Calculated properties

* low quartz (silica), S–Mg complex (SO–MgSi), charge -1, spin 1/2, about C1 symmetry, nucleus: O with 1 Si at 1.57 Å and 1 Mg at 1.89 Å, 2.67 Å from the atom with the most spin: HSE06 ¹⁷O principal hyperfine coupling constant (smallest in magnitude) -29.5 MHz, ¹⁷O principal hyperfine coupling constant (middle by magnitude) -29.7 MHz, largest-magnitude principal value of the ¹⁷O hyperfine tensor -86.4 MHz, core contribution to the ¹⁷O Fermi contact term 15.3 MHz
* amorphous-phase InGaZnO4, O atom (bonded to 1 In and 3 Zn; 2.90 Å from the defect) at an O vacancy with one H 2.7 Å away (charge -1; as H on metal; the missing O was bonded to 1 In and 3 Zn; the metals nearest to the vacant site are In at 1.4 Å, Zn at 2.2 Å, Zn at 2.4 Å, Zn at 3.0 Å and In at 3.2 Å): r2SCAN (remark: not checked against measurements; a learned potential made the glass; metals trap two of the electrons, and in HSE06 such forms are almost never as stable as charge +1; includes a lasting rearrangement of the glass; without the cell's charged background, about 0.2 eV higher per unit of positive charge; with the core hole its sign may differ) initial-state O 1s core-level binding energy shift relative to the O average in the defect-free film -0.05 eV, change in the atom's initial-state O 1s binding energy on introducing the defect -0.08 eV
* MoOBr adsorbate on a Mo/Si-terminated (110) slab of tetragonal MoSi2: rev-vdW-DF2 zero-point energy change on adsorption (ΔZPE) 0.05 eV, net adsorbate charge (Bader partitioning of the electron density) -0.74 e, work function shift on adsorption at 1 adsorbate per 1.25 nm² 0.10 eV, largest harmonic frequency of the adsorbed species 727 1/cm
* interstitial O near the a-Al2O3/a-In3GaZn2O8 interface, 2.4 Å into amorphous In3GaZn2O8 from interface 1, bonded to 2 Ga + 1 O at charge +2 and to 2 Ga + 1 Zn at charge -2: TASK (remark: one site in one model; the glass itself may hold the carrier; the defect moves or rebonds away from this site; the same calculation in HSE06 missed its lab check) (+1/0) charge transition level above the VBM of amorphous In3GaZn2O8 0.17 eV
* reaction of Nb(CH3)3Cl2 with N2H4 to form Nb(NH2NH)(CH3)2Cl2 and CH4 in the gas phase: ωB97X-D3(BJ) length of the newly formed Nb–N bond in the first product 1.94 Å, BO_Mayer(Nb–N) of the new bond in product 1 1.39, q_Hirshfeld(Nb) in product 1 0.74 e, r_H–C (new bond in product 2) 1.10 Å, MBO of the newly formed H–C bond in product 2 1.00
* decomposition of adsorbed Al(CH3CH(CH2)CH3)Cl2 to adsorbed AlCl2 and CH3CH(CH2)CH3 on aluminum-terminated Ni2Al3(10-11): RPBE//rev-vdW-DF2 forward barrier Ea,fwd, referenced to the adsorbed reactant 1.19 eV, transition-state energy relative to the gas-phase reactant -0.29 eV
* adsorbate-free Ru(0001), band of the bend of CH bonded to two C and Ru (the 6th highest in wavenumber of 7 such; 3 modes per cell) at the reacting site after the step RuCp2 → Ru(C5H5)* + C5H5*, 1.0 nm² supercell: rev-vdW-DF2 (remark: such values missed their lab check in r2SCAN+rVV10; the product may have lower forms) harmonic vibrational frequency (intensity-weighted average) 854 1/cm
* a 6-atom Fe cluster on bare RuO2(110), lowest form found, unreacted with the surface: PBEsol (remark: the same calculation in r2SCAN+rVV10 missed its lab check; rests on an intact structure that is metastable against reacting with the surface; the slab's magnetism may be an artefact) Eb = [n E_adatom/slab − E_cluster/slab − (n − 1) E_slab]/n 0.51 eV, single-atom removal energy, referenced to an isolated adatom on the surface 0.53 eV, E_form per atom (vs. bulk metal) 0.85 eV, mean adsorption energy per atom relative to free atoms (positive = exothermic) 4.81 eV, splitting energy into 4-atom + 2-atom adsorbed clusters 0.66 eV, splitting energy into 3-atom + 3-atom adsorbed clusters 0.67 eV